1. HfZrO4 (space group Cmmm), La on Zr's site: DD-RSH-CAM La dopant offset from the lattice site at q = +1 0.39 Å